{"formula": "Zn8Cd", "sg": "I4/mmm, #139", "xc": "MACE-MPA-0 (machine-learned potential)", "elastic constant C11 [GPa]": 62.51, "elastic constant C12 [GPa]": 73.47, "elastic constant C13 [GPa]": 45.66, "elastic constant C33 [GPa]": 89.65, "elastic constant C44 [GPa]": -3.67}
{"formula": "AlRh2Ti", "sg": "P4/mmm, #123", "xc": "PBEsol", "remark": "doubtful: the cell is unstable against strain in DFT", "elastic constant C11 [GPa]": 204.0, "elastic constant C12 [GPa]": 239.1, "elastic constant C13 [GPa]": 162.2, "elastic constant C33 [GPa]": 333.4, "elastic constant C44 [GPa]": 85.95}
{"formula": "MgGeN2", "sg": "R-3m, #166", "xc": "vdW-DF2", "remark": "doubtful: the cell is unstable against strain in DFT", "elastic constant C11 [GPa]": 107.5, "elastic constant C12 [GPa]": 37.86, "elastic constant C13 [GPa]": 35.47, "elastic constant C33 [GPa]": 280.3, "elastic constant C44 [GPa]": -4.53}
{"formula": "La2SrSe4", "sg": "Fd-3m, #227", "xc": "PET-OMAD-S (machine-learned potential)", "elastic constant C11 [GPa]": 30.89, "elastic constant C12 [GPa]": 43.64, "elastic constant C44 [GPa]": 1.62}
{"formula": "AlCuMo2", "sg": "I4/mmm, #139", "xc": "PBEsol", "remark": "doubtful: the cell is unstable against strain in DFT", "elastic constant C11 [GPa]": 234.5, "elastic constant C12 [GPa]": 274.1, "elastic constant C13 [GPa]": 133.8, "elastic constant C33 [GPa]": 298.8, "elastic constant C44 [GPa]": 110.9}
{"formula": "Ga4InN2As3", "sg": "R3m, #160", "xc": "SevenNet-0 (machine-learned potential)", "elastic constant C11 [GPa]": 68.79, "elastic constant C12 [GPa]": 73.77, "elastic constant C13 [GPa]": 45.96, "elastic constant C33 [GPa]": 117.2, "elastic constant C44 [GPa]": 22.25}
{"formula": "CuTa2", "sg": "I4/mmm, #139", "xc": "N12", "remark": "doubtful: the cell is unstable against strain in DFT", "elastic constant C11 [GPa]": 303.1, "elastic constant C12 [GPa]": 153.0, "elastic constant C13 [GPa]": 126.9, "elastic constant C33 [GPa]": 264.3, "elastic constant C44 [GPa]": 92.46}
{"formula": "Ir3Zr2Mg", "sg": "P4/mmm, #123", "xc": "PBEsol", "remark": "doubtful: the cell is unstable against strain in DFT", "elastic constant C11 [GPa]": 188.3, "elastic constant C12 [GPa]": 243.7, "elastic constant C13 [GPa]": 116.9, "elastic constant C33 [GPa]": 294.0, "elastic constant C44 [GPa]": 71.29}
{"formula": "Cu6BSn2", "sg": "Fm-3m, #225", "xc": "PET-OMat-S (machine-learned potential)", "remark": "doubtful: the cell is unstable against strain in DFT", "elastic constant C11 [GPa]": 153.9, "elastic constant C12 [GPa]": 78.55, "elastic constant C44 [GPa]": -54.65}
{"formula": "CuNbO3", "sg": "R-3", "xc": "PBEsol", "remark": "doubtful: the cell is unstable against strain in DFT", "elastic constant C11 [GPa]": 237.5, "elastic constant C12 [GPa]": 151.2, "elastic constant C13 [GPa]": 76.88, "elastic constant C33 [GPa]": 142.7, "elastic constant C44 [GPa]": -7.20}
{"formula": "NbCsRb2S4", "sg": "I-42m, #121", "xc": "SG4", "elastic constant C11 [GPa]": 23.85, "elastic constant C12 [GPa]": 11.14, "elastic constant C13 [GPa]": 13.09, "elastic constant C33 [GPa]": 11.36, "elastic constant C44 [GPa]": 4.11}
{"formula": "CdScNaCl6", "sg": "P3, #143", "xc": "PBEsol", "remark": "doubtful: the cell is unstable against strain in DFT", "elastic constant C11 [GPa]": 19.85, "elastic constant C12 [GPa]": 35.23, "elastic constant C13 [GPa]": 27.41, "elastic constant C33 [GPa]": 89.23, "elastic constant C44 [GPa]": 16.14}
{"formula": "Ni2PtW", "sg": "I-4m2, #119", "xc": "EAM (force field)", "elastic constant C11 [GPa]": 132.5, "elastic constant C12 [GPa]": 249.8, "elastic constant C13 [GPa]": 185.1, "elastic constant C33 [GPa]": 296.8, "elastic constant C44 [GPa]": 76.53}
{"formula": "LaAgZnSb2", "sg": "P3m1", "xc": "PET-MAD-S 1.6 (machine-learned potential)", "remark": "doubtful: the cell is unstable against strain in DFT", "elastic constant C11 [GPa]": 98.43, "elastic constant C12 [GPa]": 40.87, "elastic constant C13 [GPa]": 37.30, "elastic constant C33 [GPa]": 84.12, "elastic constant C44 [GPa]": -0.50}
{"formula": "Be2Cd2STe3", "sg": "P3m1, #156", "xc": "PET-MAD-S 1.6 (machine-learned potential)", "remark": "doubtful: the cell is unstable against strain in DFT", "elastic constant C11 [GPa]": 16.71, "elastic constant C12 [GPa]": 81.38, "elastic constant C13 [GPa]": 31.84, "elastic constant C33 [GPa]": 114.6, "elastic constant C44 [GPa]": 13.82}
{"formula": "GeSn6C", "sg": "P3m1", "xc": "GFN1-xTB (tight binding)", "elastic constant C11 [GPa]": 59.04, "elastic constant C12 [GPa]": 65.30, "elastic constant C13 [GPa]": 56.09, "elastic constant C33 [GPa]": 140.3, "elastic constant C44 [GPa]": 11.81}
{"formula": "V4PtZn", "sg": "P4/mmm", "xc": "PET-OMat-S (machine-learned potential)", "elastic constant C11 [GPa]": 314.9, "elastic constant C12 [GPa]": 98.37, "elastic constant C13 [GPa]": 129.4, "elastic constant C33 [GPa]": 240.6, "elastic constant C44 [GPa]": 19.95}
{"formula": "AlCuAg", "sg": "P-3m1, #164", "xc": "EAM (force field)", "elastic constant C11 [GPa]": 111.0, "elastic constant C12 [GPa]": 70.65, "elastic constant C13 [GPa]": 60.48, "elastic constant C33 [GPa]": 161.4, "elastic constant C44 [GPa]": 5.13}
{"formula": "AuZrSrLi", "sg": "F-43m, #216", "xc": "PBEsol", "remark": "doubtful: the cell is unstable against strain in DFT", "elastic constant C11 [GPa]": 86.08, "elastic constant C12 [GPa]": 43.55, "elastic constant C44 [GPa]": -38.75}
{"formula": "MgHgS2", "sg": "R-3m", "xc": "PET-OMAD-S (machine-learned potential)", "elastic constant C11 [GPa]": 53.60, "elastic constant C12 [GPa]": 27.10, "elastic constant C13 [GPa]": 32.41, "elastic constant C33 [GPa]": 193.2, "elastic constant C44 [GPa]": 0.92}
{"formula": "HgK2F5", "sg": "P4/mmm, #123", "xc": "PET-MAD-S 1.6 (machine-learned potential)", "remark": "doubtful: the cell is unstable against strain in DFT", "elastic constant C11 [GPa]": 33.28, "elastic constant C12 [GPa]": 6.62, "elastic constant C13 [GPa]": 14.49, "elastic constant C33 [GPa]": 77.71, "elastic constant C44 [GPa]": -33.10}
{"formula": "VNb2TaC4", "sg": "P3m1, #156", "xc": "PET-OMat-S (machine-learned potential)", "remark": "doubtful: the cell is unstable against strain in DFT", "elastic constant C11 [GPa]": 250.1, "elastic constant C12 [GPa]": 331.2, "elastic constant C13 [GPa]": 111.7, "elastic constant C33 [GPa]": 324.3, "elastic constant C44 [GPa]": 98.01}
{"formula": "Sn2Au2InCu", "sg": "R3m, #160", "xc": "MACE-MPA-0 (machine-learned potential)", "elastic constant C11 [GPa]": 79.92, "elastic constant C12 [GPa]": 58.68, "elastic constant C13 [GPa]": 54.26, "elastic constant C33 [GPa]": 78.54, "elastic constant C44 [GPa]": 1.42}
{"formula": "CaSiAs2", "sg": "I-42d, #122", "xc": "PBEsol", "remark": "doubtful: the cell is unstable against strain in DFT", "elastic constant C11 [GPa]": 124.0, "elastic constant C12 [GPa]": 49.43, "elastic constant C13 [GPa]": 35.17, "elastic constant C33 [GPa]": 41.27, "elastic constant C44 [GPa]": 16.05}